Task: estimate the RPBE//rev-vdW-DF2 result for H2 on the Al/Co-terminated (110) surface of CoAl at an initial I coverage of 3.3 atoms nm⁻² (0.91 nm² cell) (remark: the same calculation in rev-vdW-DF2 missed its lab check on clean surfaces; an adsorbed state may be short-lived; only a state on top of the layer, and a chemisorbed one may have been missed; it may split as it lands).
Answer: E_ads (negative if bound) 0.01 eV

Task: estimate the HSE06 ΔSCF on r²SCAN+rVV10 geometries result for a surface Cu atom (bonded to O, and to O of the adsorbate; 0.6 Å below the adsorbate-free surface's top heavy atom) beside intact adsorbed iPrOH on bare Cu2O (111) substrate (coverage 0.81 per nm²) (remark: its lab check passed, but had no case like this; another termination may be more stable; the surface is metastable, as it has a lower form; includes a rearrangement of the slab; its calibration, in a metal, may not carry over; less sure for a transition metal in a compound).
Answer: BE(Cu 2p3/2) relative to E_vac of the surface prior to adsorption (single-line experimental calibration) 937.77 eV

Task: estimate the r²SCAN+rVV10 result for the etch step (*Si)2Si(OH)2 + H2O(g) + H2O(g) → (*Si)Si(OH)3 + *SiH + H2O(g) (H2O breaking the Si-Si back bond, with a second H2O as the proton's relay; once the site has reacted with 1 H2O) on Si0.5Ge0.5(100)-(2×1), with one H on each dimer atom (at the Si that starts bonded to O at 1.64, O at 1.65, Si at 2.36 and Si at 2.36 Å, whose 2.36 Å bond breaks, 1.22 nm² cell) (remark: one random arrangement of the alloy).
Answer: change in outward dipole moment per cell from the initial surface to the transition state 0.26 e Å and change in perpendicular dipole moment per cell from the starting surface to the end of the step (positive towards the vacuum, any evolved gas removed) -0.09 e Å

Task: estimate the r²SCAN ΔSCF on r²SCAN+rVV10 geometries result for a C atom (bonded to 3 H and C; one of 6 alike) of intact adsorbed SiH2(NHtBu)2 on Ru(0001) with 1 ML of H in fcc sites (coverage 0.63 per nm²) (remark: its lab check passed, but had no case like this; at best metastable, as a reacted form is lower; the hole is probably overscreened in this small cell; a charge-transfer final state, so the main line may lie higher).
Answer: BE(C 1s) relative to the Fermi edge with single-line experimental calibration 284.87 eV